DFT results

With r2SCAN with hybrid band edges, we obtain for the Ti0.9La0.1O1.95/GaN interface (remark: a learned potential made the glass; this method failed a lab check: barrier for electrons) an electron barrier of 0.819 eV.
Calculations on the 197Au Mössbauer spectrum of YAuOTe in Cmme with DFT-r2SCAN yield a quadrupole splitting (Au) of -2.53 mm/s, a field gradient Vzz (Au) of -22.7 ×10²¹ V/m² and a field gradient's asymmetry (Au) of 0.56.
Calculations on Au-197 Moessbauer spectrometry of Nb12AuGa3 in Pmmm, orthorhombic with DFT-r2SCAN yield a quadrupole splitting (Au) of 0.47 mm/s, a field gradient Vzz (Au) of 4.34 ×10²¹ V/m² and a field gradient's asymmetry (Au) of 0.44.
With r2SCAN with spin–orbit coupling, we obtain for Fe2Pd9Ag in P4/mmm, tetragonal an orbital moments (spins along c, Fe) of 0.066 μB and an orbital moments (spins along a, Fe) of 0.063 μB.
With r2SCAN+rVV10 shifted to the HSE06 gap, we obtain for KAuTe2 in P4/mbm, tetragonal a direct absorption at 589 nm of 39 per μm.
Calculations on C15H11N3O3 in Cc with r2SCAN+rVV10 yield a mean Bader charge (H) of 0.16 e.
With r2SCAN+rVV10, we obtain for Au-197 Moessbauer spectrometry of BiAuTe2 in R-3m, rhombohedral a quadrupole splitting (Au) of -4.15 mm/s, a field gradient Vzz (Au) of -39.1 ×10²¹ V/m² and a field gradient's asymmetry (Au) of 0.00.
Calculations on Au2InAl in R-3m, rhombohedral with DFT-r2SCAN yield a field gradient Vzz (Au) of -15.8 ×10²¹ V/m², a field gradient's asymmetry (Au) of 0.00, a quadrupole coupling size (Au) of 209 MHz and a highest NQR line (Au) of 105 MHz.